First-principles data

GGA-PBEsol gives monoclinic YScTa2O8 (P2, #3) an εs of 23.4.